hybrid DFT (HSE06) gives V2WMo2 [R-3m] an electronic density of states near the Fermi level (within about 0.2 eV) of 0.452 states/eV per atom.

hybrid DFT (HSE06) predicts that Cu$_3$Pd$_4$Pt [Pmmm, No. 47] has a cell volume per atom of 14 Å³/atom.

HSE12s gives EuC$_2$ (europium dicarbide) [C2/c, No. 15] (remark: doubtful) a calculated band gap of 1.1 eV.

WC gives Pd$_3$Ni [Cmmm, No. 65] (in the PtPd$_3$ lattice) a calculated band gap of 0.0 eV.